Calculated properties

Q: What does r2SCAN, from the Fermi surface give for Ag5CdSi [P4/mmm]?
A: The mean plasma frequency is 7.08 eV.

Task: estimate the r2SCAN, from the Fermi surface result for Zn3GaAl4 [R3m].
Answer: mean plasma frequency 9.24 eV

Q: What does r2SCAN, from the Fermi surface give for Ba4 Hf3 O12 Ta1 [Im$\bar{3}$m]?
A: The mean plasma frequency is 2.55 eV.

Q: What does r2SCAN, from the Fermi surface give for GaAl4 [I4/m]?
A: The mean plasma frequency is 11.44 eV.

Task: estimate the r2SCAN, from the Fermi surface result for Ge3 Ta4 Ti1 [I4/mcm].
Answer: mean plasma frequency 2.49 eV

Q: What does r2SCAN, from the Fermi surface give for Al1 Cu5 Zn4 [P4/mmm]?
A: The mean plasma frequency is 8.31 eV.

Task: estimate the r2SCAN, from the Fermi surface result for Lu3 N4 Zr1 [C2/m].
Answer: mean plasma frequency 4.41 eV

Task: estimate the r2SCAN, from the Fermi surface result for Co1 Hf1 Te1 [F$\bar{4}$3m].
Answer: mean plasma frequency 4.18 eV

Q: What does r2SCAN, from the Fermi surface give for H3 Ni1 Zr1 [Cmcm]?
A: The mean plasma frequency is 3.98 eV.

Q: What does r2SCAN, from the Fermi surface give for Cu2 Si1 [P6$_{3}$/mmc]?
A: The mean plasma frequency is 6.42 eV.

Q: What does r2SCAN, from the Fermi surface give for Heusler Ni2ZrGa [Fm-3m]?
A: The mean plasma frequency is 4.27 eV.

Task: estimate the r2SCAN, from the Fermi surface result for Ba2 Hg3 S2 [P4/nmm].
Answer: mean plasma frequency 2.03 eV

Task: estimate the r2SCAN+rVV10, from the Fermi surface result for S6 Sc1 Ta2 [C2/m].
Answer: mean plasma frequency 2.72 eV

Q: What does r2SCAN, from the Fermi surface give for Br4 Ca5 Sn1 [I4/m]?
A: The mean plasma frequency is 3.01 eV.

Q: What does r2SCAN, from the Fermi surface give for B2 Mn1 Mo2 [P4/mbm]?
A: The mean plasma frequency is 3.23 eV.

Q: What does r2SCAN, from the Fermi surface give for B3 Sc1 [P6/mmm]?
A: The mean plasma frequency is 3.27 eV.